DFT results

Td-Te₂W, r²SCAN geometry, a < b < c setting
functional: r²SCAN + Boltzmann transport with a constant mean free path
remark: this method missed its lab check; without dispersion, so weakly bound layers or chains may lie too far apart; its Fermi surface is small, so slight doping could change this greatly; the bands' parts of the mean Hall coefficient nearly cancel, so unequal scattering could change even its sign; so anisotropic that a polycrystal's value can lie far from the mean
ordinary RH at 295 K (H ∥ a, low-field limit, negative if electron-like): -5.20 ×10⁻¹⁰ m³/C
ordinary low-field Hall coefficient RH for B ∥ b at 295 K (negative for electrons): -86.7 ×10⁻¹⁰ m³/C
ordinary part of the weak-field Hall coefficient at 295 K for H//c (RH < 0 if electron-like): -56.3 ×10⁻¹⁰ m³/C
ordinary Hall coefficient R0 in the weak-field limit at 295 K, averaged over directions (negative for electron-like carriers): -49.4 ×10⁻¹⁰ m³/C

RuSiY (space group Pnma, No. 62), DFT-r2SCAN optimised structure, b0 < a0 < c0
functional: r²SCAN with spin–orbit coupling + Boltzmann transport with a constant mean free path
remark: the same calculation in r2SCAN missed its lab check; so anisotropic that a polycrystal's value can lie far from the mean
ordinary RH at 295 K (H ∥ a, low-field limit, negative if electron-like): 4.05 ×10⁻¹⁰ m³/C
ordinary low-field Hall coefficient RH for B ∥ b at 295 K (negative for electrons): 9.56 ×10⁻¹⁰ m³/C
ordinary part of the weak-field Hall coefficient at 295 K for H//c (RH < 0 if electron-like): 5.89 ×10⁻¹⁰ m³/C
ordinary Hall coefficient R0 in the weak-field limit at 295 K, averaged over directions (negative for electron-like carriers): 6.50 ×10⁻¹⁰ m³/C

Cu3Au-type InMg₃, r2SCAN-relaxed structure
functional: PBEsol + Boltzmann transport with a constant mean free path
remark: the same calculation in r2SCAN missed its lab check; the mean Hall coefficient's sign depends on the scattering that is assumed
ordinary low-field Hall coefficient RH at 295 K (negative for electrons): -0.037 ×10⁻¹⁰ m³/C

Ge₃NiY (space group Cmmm, No. 65), geometry optimized at the r²SCAN level, axis convention a < c < b
functional: LAK + Boltzmann transport with a constant mean free path
remark: the same calculation in r2SCAN missed its lab check; a component's sign depends on the scattering that is assumed; so anisotropic that a polycrystal's value can lie far from the mean
ordinary RH at 295 K (H ∥ a, low-field limit, negative if electron-like): -0.537 ×10⁻¹⁰ m³/C
ordinary low-field Hall coefficient RH for B ∥ b at 295 K (negative for electrons): 5.07 ×10⁻¹⁰ m³/C
ordinary part of the weak-field Hall coefficient at 295 K for H//c (RH < 0 if electron-like): -3.37 ×10⁻¹⁰ m³/C
ordinary Hall coefficient R0 in the weak-field limit at 295 K, averaged over directions (negative for electron-like carriers): 0.386 ×10⁻¹⁰ m³/C

tetragonal BaNi2As2 (space group I4/mmm), r2SCAN structure
functional: r²SCAN + Boltzmann transport with a constant relaxation time
remark: this method missed its lab check on Hall coefficients for a constant mean free path; a component's sign depends on the scattering that is assumed; so anisotropic that a polycrystal's value can lie far from the mean
ordinary RH at 295 K (H ∥ a, low-field limit, negative if electron-like): -0.542 ×10⁻¹⁰ m³/C
ordinary part of the weak-field Hall coefficient at 295 K for H//c (RH < 0 if electron-like): -0.385 ×10⁻¹⁰ m³/C
ordinary Hall coefficient R0 in the weak-field limit at 295 K, averaged over directions (negative for electron-like carriers): -0.490 ×10⁻¹⁰ m³/C

Ge₂LaLi (space group Pnma, No. 62), DFT-r2SCAN optimised structure, b0 < a0 < c0
functional: r²SCAN with spin–orbit coupling + Boltzmann transport with a constant relaxation time
remark: the same calculation in r2SCAN missed its lab check on Hall coefficients for a constant mean free path; so anisotropic that a polycrystal's value can lie far from the mean
ordinary RH at 295 K (H ∥ a, low-field limit, negative if electron-like): -13.0 ×10⁻¹⁰ m³/C
ordinary low-field Hall coefficient RH for B ∥ b at 295 K (negative for electrons): -8.03 ×10⁻¹⁰ m³/C
ordinary part of the weak-field Hall coefficient at 295 K for H//c (RH < 0 if electron-like): 0.022 ×10⁻¹⁰ m³/C
ordinary Hall coefficient R0 in the weak-field limit at 295 K, averaged over directions (negative for electron-like carriers): -7.02 ×10⁻¹⁰ m³/C

Heusler InMgNi₂ (space group Fm3̄m, No. 225)
functional: r²SCAN + Boltzmann transport with electron-phonon scattering
remark: this method missed its lab check on Hall coefficients for a constant mean free path; may not be converged; the functionals disagree on the Hall coefficient's sign
ordinary low-field Hall coefficient RH at 295 K (negative for electrons): 0.106 ×10⁻¹⁰ m³/C
phonon-limited Hall mobility μH at 295 K: 1.7 cm² V⁻¹ s⁻¹

CuMg₄Y (space group Cmmm, No. 65), r²SCAN geometry, c < a < b setting
functional: r²SCAN + Boltzmann transport with a constant mean free path
remark: this method missed its lab check; a component's sign depends on the scattering that is assumed; the bands' parts of the mean Hall coefficient nearly cancel, so unequal scattering could change even its sign; so anisotropic that a polycrystal's value can lie far from the mean
ordinary RH at 295 K (H ∥ a, low-field limit, negative if electron-like): -0.460 ×10⁻¹⁰ m³/C
ordinary low-field Hall coefficient RH for B ∥ b at 295 K (negative for electrons): -0.075 ×10⁻¹⁰ m³/C
ordinary part of the weak-field Hall coefficient at 295 K for H//c (RH < 0 if electron-like): -3.48 ×10⁻¹⁰ m³/C
ordinary Hall coefficient R0 in the weak-field limit at 295 K, averaged over directions (negative for electron-like carriers): -1.34 ×10⁻¹⁰ m³/C

B₂GeIr₅Mg₂ (space group P4/mbm, No. 127), r2SCAN-relaxed structure
functional: PBEsol + Boltzmann transport with a constant relaxation time
remark: the same calculation in r2SCAN missed its lab check on Hall coefficients for a constant mean free path; a component's sign depends on the scattering that is assumed; so anisotropic that a polycrystal's value can lie far from the mean
ordinary RH at 295 K (H ∥ a, low-field limit, negative if electron-like): 3.14 ×10⁻¹⁰ m³/C
ordinary part of the weak-field Hall coefficient at 295 K for H//c (RH < 0 if electron-like): 6.19 ×10⁻¹⁰ m³/C
ordinary Hall coefficient R0 in the weak-field limit at 295 K, averaged over directions (negative for electron-like carriers): 4.15 ×10⁻¹⁰ m³/C

ZrNiP2 (space group P4/nmm), r2SCAN structure
functional: PBEsol + Boltzmann transport with a constant relaxation time
remark: the same calculation in r2SCAN missed its lab check on Hall coefficients for a constant mean free path; a component's sign depends on the scattering that is assumed; so anisotropic that a polycrystal's value can lie far from the mean
ordinary RH at 295 K (H ∥ a, low-field limit, negative if electron-like): -3.51 ×10⁻¹⁰ m³/C
ordinary part of the weak-field Hall coefficient at 295 K for H//c (RH < 0 if electron-like): -3.80 ×10⁻¹⁰ m³/C
ordinary Hall coefficient R0 in the weak-field limit at 295 K, averaged over directions (negative for electron-like carriers): -3.61 ×10⁻¹⁰ m³/C

BaPt (space group P6₃/mmc, No. 194), r2SCAN-relaxed structure
functional: LAK + Boltzmann transport with a constant relaxation time
remark: the same calculation in r2SCAN missed its lab check on Hall coefficients for a constant mean free path; a component's sign depends on the scattering that is assumed
ordinary RH at 295 K (H ∥ a, low-field limit, negative if electron-like): 22.0 ×10⁻¹⁰ m³/C
ordinary part of the weak-field Hall coefficient at 295 K for H//c (RH < 0 if electron-like): 4.70 ×10⁻¹⁰ m³/C
ordinary Hall coefficient R0 in the weak-field limit at 295 K, averaged over directions (negative for electron-like carriers): 16.2 ×10⁻¹⁰ m³/C

Lu₂Zn₁₇ (space group R3̄m, No. 166), r2SCAN-relaxed structure
functional: HSE06 + Boltzmann transport with a constant relaxation time
remark: the same calculation in r2SCAN missed its lab check on Hall coefficients for a constant mean free path; the mean Hall coefficient's sign depends on the scattering that is assumed
ordinary RH at 295 K (H ∥ a, low-field limit, negative if electron-like): -0.651 ×10⁻¹⁰ m³/C
ordinary part of the weak-field Hall coefficient at 295 K for H//c (RH < 0 if electron-like): 0.317 ×10⁻¹⁰ m³/C
ordinary Hall coefficient R0 in the weak-field limit at 295 K, averaged over directions (negative for electron-like carriers): -0.328 ×10⁻¹⁰ m³/C

Au₂Nb (space group P6/mmm, No. 191)
functional: RPBE + Boltzmann transport with electron-phonon scattering
remark: the same calculation in r2SCAN missed its lab check on Hall coefficients for a constant mean free path; the lattice has imaginary phonons at 295 K in one or more functionals; so anisotropic that a polycrystal's value can lie far from the mean
ordinary RH at 295 K (H ∥ a, low-field limit, negative if electron-like): 2.31 ×10⁻¹⁰ m³/C
ordinary part of the weak-field Hall coefficient at 295 K for H//c (RH < 0 if electron-like): 16.5 ×10⁻¹⁰ m³/C
ordinary Hall coefficient R0 in the weak-field limit at 295 K, averaged over directions (negative for electron-like carriers): 7.04 ×10⁻¹⁰ m³/C
Hall mobility μH limited by electron-phonon scattering (T = 295 K, from orientationally averaged quantities): 29 cm² V⁻¹ s⁻¹

CuAu-type BiLi, r2SCAN-relaxed structure
functional: r²SCAN with spin–orbit coupling + Boltzmann transport with a constant relaxation time
remark: the same calculation in r2SCAN missed its lab check on Hall coefficients for a constant mean free path; a component's sign depends on the scattering that is assumed; so anisotropic that a polycrystal's value can lie far from the mean
ordinary RH at 295 K (H ∥ a, low-field limit, negative if electron-like): -0.576 ×10⁻¹⁰ m³/C
ordinary part of the weak-field Hall coefficient at 295 K for H//c (RH < 0 if electron-like): -0.840 ×10⁻¹⁰ m³/C
ordinary Hall coefficient R0 in the weak-field limit at 295 K, averaged over directions (negative for electron-like carriers): -0.664 ×10⁻¹⁰ m³/C

theta-CuGa₂, r2SCAN-relaxed structure
functional: HSE06 + Boltzmann transport with a constant relaxation time
remark: the same calculation in r2SCAN missed its lab check on Hall coefficients for a constant mean free path; a component's sign depends on the scattering that is assumed
ordinary RH at 295 K (H ∥ a, low-field limit, negative if electron-like): -0.681 ×10⁻¹⁰ m³/C
ordinary part of the weak-field Hall coefficient at 295 K for H//c (RH < 0 if electron-like): 0.148 ×10⁻¹⁰ m³/C
ordinary Hall coefficient R0 in the weak-field limit at 295 K, averaged over directions (negative for electron-like carriers): -0.405 ×10⁻¹⁰ m³/C

Al₅Ni₂Zr (space group I4/mmm, No. 139), r2SCAN-relaxed structure
functional: HSE06 + Boltzmann transport with a constant relaxation time
remark: the same calculation in r2SCAN missed its lab check on Hall coefficients for a constant mean free path; so anisotropic that a polycrystal's value can lie far from the mean
ordinary RH at 295 K (H ∥ a, low-field limit, negative if electron-like): 0.506 ×10⁻¹⁰ m³/C
ordinary part of the weak-field Hall coefficient at 295 K for H//c (RH < 0 if electron-like): -0.490 ×10⁻¹⁰ m³/C
ordinary Hall coefficient R0 in the weak-field limit at 295 K, averaged over directions (negative for electron-like carriers): 0.174 ×10⁻¹⁰ m³/C

LaNiSn₂ (space group Cmcm, No. 63), geometry optimized at the r²SCAN level, axis convention a < c < b
functional: PBEsol + Boltzmann transport with a constant relaxation time
remark: the same calculation in r2SCAN missed its lab check on Hall coefficients for a constant mean free path
ordinary RH at 295 K (H ∥ a, low-field limit, negative if electron-like): 8.20 ×10⁻¹⁰ m³/C
ordinary low-field Hall coefficient RH for B ∥ b at 295 K (negative for electrons): 0.441 ×10⁻¹⁰ m³/C
ordinary part of the weak-field Hall coefficient at 295 K for H//c (RH < 0 if electron-like): 2.25 ×10⁻¹⁰ m³/C
ordinary Hall coefficient R0 in the weak-field limit at 295 K, averaged over directions (negative for electron-like carriers): 3.63 ×10⁻¹⁰ m³/C

CaInPt (space group Pnma, No. 62), DFT-r2SCAN optimised structure, b0 < a0 < c0
functional: r²SCAN + Boltzmann transport with a constant relaxation time
remark: this method missed its lab check on Hall coefficients for a constant mean free path; so anisotropic that a polycrystal's value can lie far from the mean
ordinary RH at 295 K (H ∥ a, low-field limit, negative if electron-like): 5.15 ×10⁻¹⁰ m³/C
ordinary low-field Hall coefficient RH for B ∥ b at 295 K (negative for electrons): 0.022 ×10⁻¹⁰ m³/C
ordinary part of the weak-field Hall coefficient at 295 K for H//c (RH < 0 if electron-like): 2.11 ×10⁻¹⁰ m³/C
ordinary Hall coefficient R0 in the weak-field limit at 295 K, averaged over directions (negative for electron-like carriers): 2.43 ×10⁻¹⁰ m³/C

Lu₅Sn₃ (space group P6₃/mcm, No. 193), r2SCAN-relaxed structure
functional: HSE06 + Boltzmann transport with a constant relaxation time
remark: the same calculation in r2SCAN missed its lab check on Hall coefficients for a constant mean free path; may not be converged
ordinary RH at 295 K (H ∥ a, low-field limit, negative if electron-like): -18.0 ×10⁻¹⁰ m³/C
ordinary part of the weak-field Hall coefficient at 295 K for H//c (RH < 0 if electron-like): -10.7 ×10⁻¹⁰ m³/C
ordinary Hall coefficient R0 in the weak-field limit at 295 K, averaged over directions (negative for electron-like carriers): -15.6 ×10⁻¹⁰ m³/C

Pt₂W (space group Immm, No. 71), r²SCAN geometry, a < b < c setting
functional: r²SCAN + Boltzmann transport with a constant relaxation time
remark: this method missed its lab check on Hall coefficients for a constant mean free path; so anisotropic that a polycrystal's value can lie far from the mean
ordinary RH at 295 K (H ∥ a, low-field limit, negative if electron-like): 4.89 ×10⁻¹⁰ m³/C
ordinary low-field Hall coefficient RH for B ∥ b at 295 K (negative for electrons): 0.953 ×10⁻¹⁰ m³/C
ordinary part of the weak-field Hall coefficient at 295 K for H//c (RH < 0 if electron-like): 1.76 ×10⁻¹⁰ m³/C
ordinary Hall coefficient R0 in the weak-field limit at 295 K, averaged over directions (negative for electron-like carriers): 2.53 ×10⁻¹⁰ m³/C

BiPd2O4 (space group P-1), r2SCAN structure, axes a < b < c
functional: r²SCAN with spin–orbit coupling + Boltzmann transport with a constant mean free path
remark: the same calculation in r2SCAN missed its lab check; it has a gap, or nearly one, in some functional, so may be no metal; a component's sign depends on the scattering that is assumed; so anisotropic that a polycrystal's value can lie far from the mean
ordinary Hall coefficient R0 in the weak-field limit at 295 K, averaged over directions (negative for electron-like carriers): -24.0 ×10⁻¹⁰ m³/C

Ir₃Si (space group I4/mcm, No. 140), r2SCAN-relaxed structure
functional: LAK + Boltzmann transport with a constant relaxation time
remark: the same calculation in r2SCAN missed its lab check on Hall coefficients for a constant mean free path; the mean Hall coefficient's sign depends on the scattering that is assumed
ordinary RH at 295 K (H ∥ a, low-field limit, negative if electron-like): 0.149 ×10⁻¹⁰ m³/C
ordinary part of the weak-field Hall coefficient at 295 K for H//c (RH < 0 if electron-like): 0.224 ×10⁻¹⁰ m³/C
ordinary Hall coefficient R0 in the weak-field limit at 295 K, averaged over directions (negative for electron-like carriers): 0.174 ×10⁻¹⁰ m³/C

Hf₅NiSb₃ (space group P6₃/mcm, No. 193), r2SCAN-relaxed structure
functional: HSE06 + Boltzmann transport with a constant relaxation time
remark: the same calculation in r2SCAN missed its lab check on Hall coefficients for a constant mean free path; the mean Hall coefficient's sign depends on the scattering that is assumed; so anisotropic that a polycrystal's value can lie far from the mean
ordinary RH at 295 K (H ∥ a, low-field limit, negative if electron-like): 0.891 ×10⁻¹⁰ m³/C
ordinary part of the weak-field Hall coefficient at 295 K for H//c (RH < 0 if electron-like): -10.9 ×10⁻¹⁰ m³/C
ordinary Hall coefficient R0 in the weak-field limit at 295 K, averaged over directions (negative for electron-like carriers): -3.02 ×10⁻¹⁰ m³/C

Al₂Ba₃Ge₂ (space group Immm, No. 71), r²SCAN geometry, a < b < c setting
functional: PBEsol + Boltzmann transport with a constant mean free path
remark: the same calculation in r2SCAN missed its lab check; a component's sign depends on the scattering that is assumed; so anisotropic that a polycrystal's value can lie far from the mean
ordinary RH at 295 K (H ∥ a, low-field limit, negative if electron-like): 31.5 ×10⁻¹⁰ m³/C
ordinary low-field Hall coefficient RH for B ∥ b at 295 K (negative for electrons): -1.52 ×10⁻¹⁰ m³/C
ordinary part of the weak-field Hall coefficient at 295 K for H//c (RH < 0 if electron-like): 1.85 ×10⁻¹⁰ m³/C
ordinary Hall coefficient R0 in the weak-field limit at 295 K, averaged over directions (negative for electron-like carriers): 10.6 ×10⁻¹⁰ m³/C